asymmetric 46.8° grain boundary (1 -12 8)/(14 -3 2) (Σ19) in fluorite CoSi2 by DFT-r2SCAN (remark: a lower structure may exist; may depend on the cell's size) => largest-hole radius (distance to nearest atomic nucleus) 2.36 Å
surface reaction Me-amd(ads) + CH<sub>3</sub>OH(ads) → HMe-amd(ads) + CH<sub>3</sub>O(ads) on Ni(111), HMe-amd: N,N'-dimethylacetamidine, Me-amd: N,N'-dimethylacetamidinate by optB88-vdW//rev-vdW-DF2 (remark: the same calculation in rev-vdW-DF2 missed its lab check) => activation energy relative to the separately adsorbed reactants 0.23 eV
amorphous Al<sub>2</sub>O<sub>3</sub> surface bearing 7.2 OH groups per nm², reaction [C5H7O2]* + Hf(NMe2)4 → NMe2* + [C5H7O2]Hf(NMe2)3* (Hf(NMe2)4 = tetrakis(dimethylamido)hafnium) at a full inhibitor layer of acetylacetone (enol) (bound by Hacac + OH* → C5H7O2* + H2O; 3.6 per nm²), less one molecule per cell,, 1.11 nm² cell, gas at 10 Pa by transition-state theory on HSE06-D3(BJ)//r2SCAN+rVV10 (remark: not checked against measurements; an unconfirmed saddle; one patch of a glass that a learned potential made; the slab has a lower form; with estimated vibrations) => log k (base 10, k in s⁻¹) for the surface reaction from the adsorbed state at 250 °C -17.7
(212) twin boundary in m-HfO<sub>2</sub> by DFT-PBEsol (remark: from thin grains and few k-points, so it can be tenths of an eV off; the two grains' band edges are offset, which narrows the gap) => E<sub>HO</sub> − E<sub>VBM</sub>(bulk) -0.08 eV, energy of the lowest empty state relative to the bulk conduction-band edge 0.16 eV
Σ3 [1-10] (110)/(114) ATGB in rocksalt TaC by DFT-r2SCAN => largest interstitial site radius, taken to the nearest atomic centre rather than the atom's surface 1.95 Å
the reaction SiH3SiH* → SiH3* + SiH* on Si-terminated C54-TiSi2(111) by RPBE//rev-vdW-DF2 (remark: not checked against measurements) => reaction energy for separately adsorbed reactants and products 0.14 eV
Sb-substituted R3m InGaZnO<sub>4</sub> (In-site fraction 6.25%, dopant density 7.7×10²⁰ cm⁻³), crystal with Ga and Zn in separate layers, periodic array of neutral dopants, at the undoped r2SCAN lattice, no spin-orbit coupling by DFT-r2SCAN (remark: not checked against measurements) => theoretical mean in-gap impurity-band position ⟨E<sub>IB</sub>⟩ − E<sub>VBM</sub> 1.49 eV, theoretical lower edge of the in-gap impurity band relative to the VBM 1.18 eV, theoretical in-gap impurity band maximum above the valence band edge 1.55 eV, filling fraction of the dopant-induced band in the gap 100 %, weight of the in-gap impurity states on the Sb site 29 %, percentage of the dopant-induced band in the gap residing on the atoms next to antimony 50 %
the aqueous cleavage of the Si-N bond of Si(OH)3-NHBH2 (a cluster model of SiBN) by water (helped by H3PO4), 3 further explicit waters, etchant at 1 mol/L, direct path with no adduct by ωB97M-V/SMD//B3LYP-D4 (remark: this method missed its lab check; the change with temperature is unreliable; ωB97M-V's Si-N barriers are far below those from measured etch rates) => activation free energy at 80 °C (largest rise from the reactants or any earlier minimum) 103.5 kJ/mol, log10 of the per-bond transition state theory rate in s⁻¹ at 80 °C in 1 M etchant -2.4, activation free energy at 160 °C (largest rise from the reactants or any earlier minimum) 118.7 kJ/mol, log10 of the per-bond transition state theory rate in s⁻¹ at 160 °C in 1 M etchant -1.4
Si, nearest-neighbor O<sub>i</sub>–Te<sub>Si</sub> pair, charge +1, Cs symmetry, local vibrational mode: the highest of 2, an asymmetric Si-O-Si stretch by DFT-r2SCAN => harmonic wavenumber shift Δν on substituting ¹⁸O for ¹⁶O at the defect's oxygen site -51.5 1/cm
methylated amorphous SiO2 (a model of SiOCH), with 2.8 Si-CH3 and 1.4 OH per nm², reaction O-H* + MoO2Cl2 → O-MoO2Cl* + HCl at a full inhibitor layer of acetylacetone (enol) (bound by Hacac + OH* → C5H7O2* + H2O; 0.7 per nm²), 1.45 nm² cell by HSE06-D3(BJ)//r2SCAN+rVV10 (remark: not checked against measurements; one patch of a glass that a learned potential made; the slab may have a lower form) => transition-state level, with the zero of energy at the separated reactants 1.33 eV, surface reaction barrier starting from the adsorbed state 1.99 eV, ΔE<sub>r</sub> for forming the adsorbed products from the non-interacting reactants 0.19 eV, reaction energy from the separated reactants to the separated products 0.65 eV
amorphous In-Ga-Zn oxide (In:Ga:Zn = 5:1:3), In atom (bonded to 6 O; 3.94 Å from the defect) at an O vacancy (charge +2; the missing O was bonded to 3 In and 1 Zn; nearest metals In at 2.3 Å, In at 2.3 Å, Zn at 2.6 Å, In at 2.6 Å and In at 3.7 Å) by DFT-r2SCAN (remark: such values missed their lab check, which had only other elements; a learned potential made the glass) => quadrupole coupling constant C_Q of ¹¹⁵In 200 MHz, EFG tensor asymmetry 0.82
clean Mo(110) single-crystal surface, ordered monolayer of the phosphonic acid C12H27O3P (R-PO(OH)2 → RPO3* + H2, R = dodecyl) by rev-vdW-DF2 (remark: this kind of calculation missed its lab check) => most stable coverage by energy per molecule (among 3.58, 4.09 and 4.77) 3.58 molecules/nm²
the gas-phase reaction CH3CH(CH3)CH3 → CH3C(CH2)CH3 + H2 by r2SCAN-D4//PBE0-D3(BJ) (remark: not checked against measurements) => molar reaction enthalpy at 298 K 120.3 kJ/mol
the aqueous equilibrium [VOF3(OH)(H2O)]⁻ + HF ⇌ [VOF4(H2O)]⁻ + H2O by DLPNO-CCSD(T)/CBS//B3LYP-D4 plus ωB97M-V/SMD solvation with no outer waters (remark: not checked against measurements, and ωB97M-V/SMD's mean absolute error on binding constants is 8.1 log units) => log K value for the reaction at 25 °C 6.3
V_O with added H near the a-HfO<sub>2</sub>/a-SiO<sub>2</sub> interface, 0.3 Å into the amorphous HfO2 from interface 1 by DFT-r2SCAN (remark: one site in one model; one charge is only metastable; the passivant doesn't stay bonded at the defect; includes a wider rearrangement of the stack; the same calculation in HSE06 missed its lab check) => E<sub>t</sub> − E<sub>v</sub> (+3/+2), a-HfO<sub>2</sub> 4.69 eV, E<sub>t</sub> − E<sub>v</sub> (+2/+1), a-HfO<sub>2</sub> -1.36 eV
a-HfO<sub>2</sub> and a-SiO<sub>2</sub> between two TiN(001) electrodes (+1.7 O/nm²), O atom (bonded to 3 Hf at 2.01 to 2.36 Å; 2.8 Å from the defect's centre; 4.3 Å into the amorphous HfO2 from the electrode's outer plane) at C on O's site (2.1 Å into the amorphous HfO2 from the electrode's outer plane) in a stack by r2SCAN ΔSCF (remark: atoms' shifts narrowly missed their lab check; one small model of the interface; includes a wider rearrangement of the stack; the shift's zero is unsure by a few tenths of an eV) => O 1s binding energy shift with respect to the average in defect-free amorphous HfO<sub>2</sub> at 3–5.5 Å from the metal -0.30 eV
hydrogen interstitial (H_i) in amorphous Ga-Zn oxide with Ga:Zn = 2:1, 168-atom sample no. 3, Fermi level at the conduction band minimum, against ½H2 by HISS (remark: a learned potential made the glass; not checked against measurements; includes a lasting rearrangement of the glass) => minimum E<sub>form</sub> over sites (q = -1, hydroxyl next to 2 trapped electrons) -0.41 eV
a-InGaZnO<sub>4</sub>, O atom (neighbours Ga at 1.85 Å (which has 4 O), Ga at 1.89 Å (4 O), Zn at 1.93 Å (4 O); 3.27 Å from the defect) at an O vacancy (charge +2; the missing O was bonded to 2 In and 1 Zn; nearest metals In at 2.2 Å, Ga at 2.4 Å, Zn at 2.7 Å, Ga at 3.0 Å and In at 3.0 Å), 1 eV broadening, energy scale calibrated to ZnO's measured peak by r2SCAN with a full core hole (remark: not checked against measurements; a learned potential made the glass) => absorption cross-section at the only O K-edge peak 1.24 Mb
the reaction iPr-amd* + HI* → HiPr-amd* + I* on Co(0001), HiPr-amd: N,N'-diisopropylacetamidine, iPr-amd: N,N'-diisopropylacetamidinate by optB88-vdW//rev-vdW-DF2 (remark: not checked against measurements) => reaction energy for separately adsorbed reactants and products -1.67 eV
F-covered W(110) (3.5 F atoms per nm² on the terrace), etch step *WF4 + *F → WF5(g) (the W is an adatom, and takes F from the terrace), 1.13 nm² cell by transition-state theory on r2SCAN+rVV10 (remark: not checked against measurements; the products lie above the transition state; the reference surface isn't in its lowest form; the surface rearranged as it relaxed) => lg(k/s⁻¹) for passage over the barrier at 25 °C -3.3, lg(k/s⁻¹) for passage over the barrier at 250 °C 3.2, lg(k/s⁻¹) for passage over the barrier at 600 °C 6.6
beta-SiC, Sc<sub>Si</sub>, charge -1, no free-carrier scattering, 1e20 defects/cm³ by PBEsol (partly with r2SCAN force constants) + T-matrix and Boltzmann transport (remark: the same calculation in r2SCAN missed its lab check on dopants that give free carriers; from a small supercell, whose images affect the defect strongly) => mean inverse phonon lifetime at 2 THz from the defect mass difference alone 0.029 ns⁻¹, mean inverse phonon lifetime at 3 THz from the defect mass difference alone 0.17 ns⁻¹, mean inverse phonon lifetime at 4 THz from the defect mass difference alone 0.68 ns⁻¹, mean inverse phonon lifetime at 6 THz from the defect mass difference alone 7.1 ns⁻¹, mean inverse phonon lifetime at 8 THz from the defect mass difference alone 40 ns⁻¹, mean inverse phonon lifetime at 12 THz from the defect mass difference alone 24 ns⁻¹
an isolated pair of neutral S and Br atoms, lowest electronic state found, spin-unrestricted by scalar-relativistic ωB97M-V (remark: unlike r2SCAN's) => N↑ − N↓ at 0.3 Å separation 1, N↑ − N↓ at 0.5 Å separation 3
cubic BAs, F<sub>As</sub> by DFT-HSE06 => ZPL position for electron capture by a center of charge +1 1.21 eV, d<sub>FC</sub> (electron capture, initial charge state +1) 0.12 eV, ⟨ħω⟩ (e⁻ capture, initial q = +1) 60 meV, lower limit of the Huang-Rhys parameter for electron capture at q = +1 2.0, classical activation energy for non-radiative electron capture by a centre of charge +1 2.48 eV, E<sub>em</sub> (radiative e⁻ capture, initial charge +1) 1.09 eV
otherwise hydrogen-terminated Ge(110) surface, loss peak (mostly the symmetric Ge-H stretch of GeH3 bonded to Ge) in the infrared difference spectrum (after less before, reacting groups only, field normal to the surface, 20 cm-1 line width) of the step GeH3* → GeH* + H2(g) (at two bonded surface atoms (Ge-GeH3 and Ge-H)), 1.4 nm² cell by r2SCAN+rVV10 (remark: the product may have lower forms) => harmonic wavenumber 2113 1/cm